First-principles data

We ran HSE06 ΔSCF on r²SCAN+rVV10 geometries on a Hf atom (bonded to 4 F, and to 2 O of the surface) of intact adsorbed HfF4 on amorphous SiO2 with 2.1 OSiMe3 and 2.1 OH per nm² (coverage 0.69 per nm²) (remark: its lab check passed, but had no case like this; one small patch, and a learned potential made the glass; the surface is metastable, as it has a lower form; its calibration, in a metal, may not carry over; less sure for a transition metal in a compound) and found that its core-level Hf 4f7/2 binding energy (from the vacuum level of the adsorbate-free surface, calibrated to one measured line) is 22.58 eV. We ran r²SCAN+rVV10//rev-vdW-DF2 on N2 adsorbed on Ru(0001) precovered with 1.3 cod per nm² (1.59 nm² cell, cod: 1,5-cyclooctadiene) (remark: the same calculation in rev-vdW-DF2 missed its lab check on clean surfaces; the clean surface's cell may differ in width) and found that its change in adsorption energy from the clean surface (positive if weaker) is -0.02 eV. When Mn-doped Si3Ge (P-4m2, 6.25% of Ge sites substituted, 7.5×10²⁰ cm⁻³) (long-range-ordered alloy, regularly spaced neutral dopants, constrained to the pristine r2SCAN cell, no SO coupling) is calculated with HSE06 on r²SCAN geometries (remark: not checked against measurements; its carriers are neither clearly free nor bound), the shift on doping of the lowest level into which the conduction band edge splits (minority spin) is 0.009 eV, the spectral weight of the lowest level into which the conduction band edge splits (minority spin) is 75 %, the shift on doping of the second-lowest level into which the conduction band edge splits (minority spin) is 0.315 eV and the spectral weight of the second-lowest level into which the conduction band edge splits (minority spin) is 18 %. We ran r²SCAN+rVV10 on the band of the antisymmetric Mo-Cl stretch of Cl bonded to Mo (2 modes per cell) at the reacting site before the step O-MoCl4* + H2O → O-MoCl3(OH)* + HCl (earlier: MoCl5 binds at O-H and loses Cl as HCl) on hydroxyl-terminated α-Al2O3(0001) (15.3 μ-OH/nm²) (computational cell 1.4 nm² in area) (remark: such values missed their lab check in r2SCAN+rVV10; less sure, as it couples to atoms that were held) and found that its harmonic wavenumber (intensity-weighted mean) is 381 cm-1 and its harmonic wavenumber with D in place of H is 382 cm-1. We ran PBE0-D3(BJ)/SMD//B3LYP-D4 on the hydrolytic cleavage of the Si-C bond in aqueous SiF3-CH3 (a cluster representing a low-k OSG dielectric) (associative pathway in pure water, 6 extra explicit H2O) (remark: this method missed its lab check) and found that its Gibbs energy of the reactant complex relative to the separated reactants (25 °C) is 27.1 kJ/mol, its Gibbs energy of the first transition state relative to the separated reactants (Si-O forms, 25 °C) is 38.0 kJ/mol, its Gibbs energy of the first intermediate relative to the separated reactants (adduct, 25 °C) is 31.8 kJ/mol, its Gibbs energy of the second intermediate relative to the separated reactants (adduct, 25 °C) is 21.4 kJ/mol, its Gibbs energy of the third transition state relative to the separated reactants (Si-C breaks and H transfer, 25 °C) is 137.8 kJ/mol and its Gibbs energy of the product complex relative to the separated reactants (25 °C) is -63.1 kJ/mol. When an I atom (bonded to Si, and to Si of the surface) of intact adsorbed SiH2I2 on bare Si0.5Ge0.5(100) slab with surface dimers buckled in a p(2 × 2) pattern (adsorbate coverage of 0.82 per nm²) is calculated with PBEsol ΔSCF on r²SCAN+rVV10 geometries (remark: not checked against measurements; one random arrangement of the alloy; at best metastable, as a reacted form is lower), the core-level I 3d5/2 binding-energy shift (relative to I bonded to Si in gaseous SiH2I2) is -0.91 eV. When rocksalt MgO with 2 substitutional Sc_Mg and 1 V_Mg per 16 f.u. (lowest-energy configuration found, zero stress, space group Fmm2) is calculated with PBEsol (remark: not checked against measurements), the lowest zone-center optical phonon (31-atom cell, no LO-TO splitting) is 200 cm-1 and the highest zone-center optical phonon (31-atom cell, no LO-TO splitting) is 635 cm-1. We ran r²SCAN on a Ga atom (bonded to 4 O at 1.86 to 1.87 Å) in amorphous oxide of In and Ga in the atomic ratio 1:5 (defect-free, melt-quenched sample 8) (remark: such values missed their lab check; a learned potential made the glass) and found that its quadrupole coupling C_Q of ⁷¹Ga is -15.4 MHz and its field-gradient asymmetry η is 0.37. When the bound Cl–vacancy pair, with the vacancy on the Mo site, in MoSi2 in I4/mmm, No. 139 (nearest neighbors of Cl: 5 Si) is calculated with r²SCAN, the shortest Cl-Si distance is 2.07 Å and the distance of Cl from the nearest ideal Mo site (a vacated one) is 0.91 Å. We ran rev-vdW-DF2 on N2H4* dissociation to NH2NH* + H* on PF3/Mo(110) with 3.6 PF3 species/nm² (slab area 1.12 × 10⁻¹⁴ cm² per cell) (remark: the barrier may be too high, as the path starts above the reactants' lowest state) and found that its N-H distance in the transition state (breaking bond) is 1.33 Å, its magnitude of the transition state's imaginary frequency (rigid slab) is 1242 cm-1, its net Bader charge on the adsorbate in the transition state is -0.17 e and its zero-point correction to the forward barrier is -0.19 eV. When the reaction (CH3)2NNH2* → N(CH3)2* + NH2* on Ir(111) precovered with 7.8 CO per nm² (1.03 nm² cell) is calculated with RPBE//rev-vdW-DF2 (remark: the layer rearranges into a higher form than its reference, and a lower one may exist; any barrier to entering the layer is left out), the energy of the transition state relative to the gas-phase reactant is 1.95 eV. When the etch step *Zn + *OH + HF(g) + H2O(g) → *Zn-F + H2O(g) + H2O(g) (HF turning OH into H2O, with H2O as the proton's relay) on wurtzite ZnO(0001) surface bearing 5.6 bridging OH groups per nm² (simulation box with 1.08 nm² in-plane area) is calculated with r²SCAN+rVV10 (remark: other bonds change too; the polar slab has an unscreened field), the zero-point correction to the reaction energy (from the separated reactants to the separated products) is 0.04 eV. When an O atom (neighbours Ga at 1.86 Å (which has 4 O), Ga at 1.88 Å (4 O), Ga at 1.92 Å (4 O)) in a-InGaZnO (In:Ga:Zn = 1:4:1) (pristine, quenched model 2, 1 eV broadening, energies calibrated against the measured ZnO peak) is calculated with r²SCAN with half a core hole (remark: not checked against measurements; a learned potential made the glass), the peak cross-section of the O K-edge absorption (1st of 3 peaks) is 1.05 Mb, the peak cross-section of the O K-edge absorption (2nd of 3 peaks) is 1.22 Mb and the peak cross-section of the O K-edge absorption (3rd of 3 peaks) is 0.73 Mb. We ran r²SCAN on HSE06 geometries on the titanium-vacancy pair (Ti_Hf–V_O) in HfSiO4 in I41/amd, No. 141 (charge -2, spin 1, about Cs symmetry, nucleus: O with 1 Si at 1.69 Å and 2 Hf at 2.14 to 2.22 Å, 3.97 Å from the atom with the most spin) (remark: in a test radical the isotropic part was over 25% off the all-electron value) and found that its isotropic ¹⁷O hyperfine coupling a is 4.29 MHz and its axial ¹⁷O hyperfine coupling b (A∥ = a + 2b) is -0.23 MHz. When Ru impurity in NbSi2 in P6222, No. 180 (element-rich limits at μ_i = μ_i(pure element) or where a vacancy formation energy reaches zero, other compounds neglected) is calculated with r²SCAN (remark: this method missed its lab check; this route is in doubt), the equilibrium activation energy of diffusion by Nb vacancies, from its most stable site (Nb-rich) is 8.76 eV and the equilibrium activation energy of diffusion by Nb vacancies, from its most stable site (Si-rich) is 7.15 eV. When a free-standing (111) slab of polar orthorhombic (Pca21) HfO2 with 10 cation layers (polar along c, each face carrying 4 H2O per 45 Å² cell, with 1 H⁺ fewer on the positive face and 1 more on the negative face) is calculated with r²SCAN+rVV10 (remark: not checked against measurements), the surface stress along the cell's 7.11 Å edge (positive if tensile) is 0.98 N/m, the surface stress perpendicular to the cell's 7.11 Å edge (positive if tensile) is 0.89 N/m and the magnitude of the shear surface stress along the cell's 7.11 Å edge is 0.03 N/m. When a potassium-for-aluminum substitution (K_Al) in Al3GaP4 in P-43m, No. 215 (chemically ordered alloy) is calculated with r²SCAN (remark: this charge state isn't settled), the Bader charge of the K atom (defect charge +1) is 0.75 e. We ran HISS + one-dimensional multiphonon theory with HSE06 coupling on a technetium-for-tin substitution (Tc_Sn) in tetragonal rutile SnO2 (total magnetic moment 2 μB for q = +1 and 3 μB for q = 0) (remark: other routes probably dominate; such values missed their lab check badly, and real capture can be far faster) and found that its direct multiphonon capture cross-section at 300 K (electron capture at charge +1) is 7.6e-22 cm². When the Si-O bond-breaking step for hydridosilsesquioxane (cluster model SiH(OH)2-OSiH3) reacting with the HF/H3O⁺ pair in water (associative route in 1 M pre-associated etchant with 3 extra explicit solvent waters) is calculated with ωB97M-V/SMD//B3LYP-D4 (remark: this method missed its lab check), the Gibbs energy of the reactant complex relative to the separated reactants (25 °C) is 23.0 kJ/mol. When gaseous Zr(OMe)4(SMe2) (name: (dimethyl sulfide)tetramethoxozirconium) is calculated with G0W0@ωB97X-D3(BJ)//ωB97X-D3(BJ) (remark: not checked against measurements), the binding energy of occupied level 19 (counted from the highest, with levels of like energy grouped) is 23.1 eV, the binding energy of occupied level 20 (counted from the highest, with levels of like energy grouped) is 25.3 eV, the binding energy of occupied level 21 (counted from the highest, with levels of like energy grouped) is 29.3 eV and the binding energy of occupied level 22 (counted from the highest, with levels of like energy grouped) is 36.7 eV. When an F atom (bonded to Si; accepting an H bond from O) of intact adsorbed SiF4 on hydroxylated m-ZrO2(-111) at a bridging OH coverage of 4.5 nm⁻² (adsorbate coverage of 0.75 per nm²) is calculated with r²SCAN ΔSCF on r²SCAN+rVV10 geometries (remark: its lab check passed, but had no case like this; a bond of the surface opens), the core-level F 1s binding energy (from the vacuum level of the adsorbate-free surface, calibrated to one measured line) is 690.06 eV. We ran RPBE on rescaled r²SCAN geometries on a freestanding 1.44 nm (110) film of RuSi in Pm-3m, No. 221 (thickness of 7 atomic planes) and found that its density of states at the Fermi level is 0.291 states/(eV atom). When 2H-MoTe2 (P63/mmc) with I on 2.08% of the Te sites (5.4×10²⁰ cm⁻³) (bulk layered crystal, periodic array of neutral dopants, at the undoped r2SCAN+rVV10 lattice, no spin-orbit coupling) is calculated with LAK on r²SCAN+rVV10 geometries (remark: not checked against measurements; the sampled k-points may miss some valleys), the Fermi level above the conduction band edge (undoped host with as many electrons in jellium) is 0.126 eV. When a free-standing 0.44 nm diameter [100] nanowire of HfN in Fm-3m (6 atoms per repeat, as Hf3N3) is calculated with RPBE on rescaled r²SCAN geometries (remark: this method missed its lab check on elements' work functions; run without spin, though it may be magnetic), the work function is 2.59 eV. When a Ga dangling bond (backed by three N) near the interface of SiO2 on the polar faces of Al0.25Ga0.75N (0.6 Å into the Al0.25Ga0.75N from interface 1, the metal face, (0001), of Al0.25Ga0.75N against SiO2, total charge 0, reaction: Ga-F + H2O → Ga-OH + HF) is calculated with r²SCAN+rVV10 + transition-state theory with a kT/h prefactor (remark: one path at one site in one model; not checked against measurements), the log10 of the zero-point-corrected forward rate per second (at 125 °C) is -1.4 and the log10 of the zero-point-corrected forward rate per second (at 400 °C) is 4.7. When an In atom (bonded to 5 O at 2.07 to 2.19 Å; 2.7 Å from the defect's centre; 6.1 Å into the amorphous InGaZnO4 from the interface) at an O vacancy with added 2 H (charge +4; 6.3 Å into the amorphous InGaZnO4 from the interface) in a stack of amorphous Al2O3 on an amorphous InGaZnO4 substrate is calculated with r²SCAN ΔSCF on HSE06 geometries (remark: atoms' shifts narrowly missed their lab check; one small model of the interface; includes a wider rearrangement of the stack; an unsure alignment; the passivant doesn't stay bonded at the defect), the core-level In 3d binding-energy shift (relative to the same atom without the defect) is 0.66 eV. When an antiparallel bilayer of CdI2-type ZnCl2 on HfS2 midway between AbC AcB and AbC BaC stacking (bottom-up stacking notation, uppercase anions, strained into a commensurate 1×1 cell) is calculated with HSE06-D3(BJ) on r²SCAN+rVV10 geometries (remark: not checked against measurements; sensitive to the layer spacing, which this method didn't relax), the energy relative to AbC AcB stacking is 18.54 meV per unit cell. We ran LAK on r²SCAN geometries on a Zn atom (bonded to 4 O; 3.22 Å from the defect) at interstitial H (charge -1; as a hydroxyl; nearest metals Zn at 2.3 Å, In at 2.5 Å, Zn at 2.5 Å, Zn at 2.7 Å and In at 3.0 Å) in amorphous oxide of In and Zn in the atomic ratio 1:1 (remark: such values missed their lab check; a learned potential made the glass; it may ionize in a larger cell; metals trap two of the electrons, and in HSE06 such forms are almost never as stable as charge +1; includes a lasting rearrangement of the glass) and found that its quadrupole coupling C_Q of ⁶⁷Zn is 14.3 MHz. We ran CCSD(T)//ωB97X-D3(BJ) on the gas-phase dissociative ionization e⁻ + Ge(OH)(OtBu) → Ge(OtBu)⁺ + OH + 2 e⁻ (remark: not checked against measurements) and found that its thermochemical threshold energy at 0 K is 10.71 eV. We ran r²SCAN on non-polar orthorhombic (Pbcn) Hf0.5Zr0.5O2 with S on 1.56% of the anion sites (fully relaxed Hf16Zr16O63S supercell, one special quasi-random structure) (remark: not checked against measurements) and found that its energy relative to the polar Pca21 phase is 27.5 meV per formula unit. When a boron-for-oxygen substitution (B_O) in B-Nb2O5 (occupying 8f with 2 Nb neighbours at an average 1.94 Å) is calculated with DD-RSH-CAM (remark: this charge state isn't settled), the distance from the B atom to its nearest neighbour, O (charge +5) is 1.36 Å, the displacement of the B atom from the lattice site (charge +5) is 1.93 Å, the distance from the B atom to its nearest neighbour, O (charge +4) is 1.35 Å, the displacement of the B atom from the lattice site (charge +4) is 1.96 Å, the distance from the B atom to its nearest neighbour, O (charge +1) is 1.39 Å and the displacement of the B atom from the lattice site (charge +1) is 1.34 Å. We ran r²SCAN on a periodically ordered alloy containing 1 Re_W per 16 W lattice sites in W in Im-3m, No. 229 (W15Re (Pm-3m), neutral cell, [100] uniaxial tension with lateral and shear stresses relaxed) and found that its transverse strain (perpendicular to the load and to [010], at 13.6% tensile strain) is -4.0 %, its transverse strain (perpendicular to the load and to [010], at 15% tensile strain) is -4.5 % and its transverse strain (perpendicular to the load and to [010], at 17.5% tensile strain) is -5.5 %.